First-principles data

Within r²SCAN, YWN3 (Cmcm) is found to have a formation energy of -1.2 eV per atom.

KCdSbCl6 (P312) was studied in HSE06, where its formation energy equals -1.3 eV per atom.

MgCd3ZnS3Se2 (Cm) was studied in LDA (remark: doubtful: it includes the strain energy of another functional's geometry), where its formation energy equals -0.8 eV per atom.

LaPd4AlIn (I-4m2) was studied in PET-OMat-S (machine-learned potential), where its formation energy equals -0.8 eV per atom.

Within PBEsol, KAg3Cl2F4 (Cmmm) is found to have a formation energy of -1.1 eV per atom.

Within HSE06, KNa3Ag2SbBi (Pm) is found to have a formation energy of -0.4 eV per atom.

PtAg2 (P-3m1) was studied in BLYP (remark: doubtful: it includes the strain energy of another functional's geometry), where its formation energy equals 0.0 eV per atom.

YMoN3 (P21/m) was studied in LDA (remark: doubtful: it includes the strain energy of another functional's geometry), where its formation energy equals -1.4 eV per atom.

InGeO3 (P-31m) was studied in PBEsol, where its formation energy equals -1.6 eV per atom.

PdNi2Sn (P4/mmm) was studied in rVV10 (remark: doubtful: it includes the strain energy of another functional's geometry), where its formation energy equals -0.2 eV per atom.

Within optB86b-vdW, PtTaNbS4Se2 (Cm) (remark: doubtful: it includes the strain energy of another functional's geometry) is found to have a formation energy of -0.9 eV per atom.

Within SevenNet-l3i5+D3(BJ) (machine-learned potential), low-cristobalite beryllium difluoride is found to have a formation energy of -3.3 eV per atom. In experiments on BeF2 (alpha), the formation enthalpy is -1026.8 kJ/mol, or -3.5472 eV/atom.

Y2FeAl6 (Fm-3m) was studied in r²SCAN (remark: doubtful), where its formation energy equals -0.4 eV per atom.

Ca2MgAg4Al3 (P-4m2) was studied in r²SCAN (remark: doubtful: it includes the strain energy of another functional's geometry), where its formation energy equals -0.2 eV per atom.

BaAg2GeSe4 (I-42m) was studied in PBEsol, where its formation energy equals -0.7 eV per atom.

Within PET-OMat-S (machine-learned potential), MgMnIn4Se3S5 (Cm) is found to have a formation energy of -0.6 eV per atom.